Q: What does HSE06 on r²SCAN geometries give for an O atom (bonded to 2 In and 2 Ga; 3.26 Å from the defect) at interstitial H (charge +1; as a hydroxyl; nearest metals Zn at 2.4 Å, Zn at 2.4 Å, Zn at 2.4 Å, Ga at 2.4 Å and In at 2.7 Å) in InGaZnO4 in a low-density amorphous state at 5.53 g/cm³ (remark: such values missed their lab check; a learned potential made the glass)?
A: The oxygen-17 quadrupolar coupling C_Q is 3.36 MHz.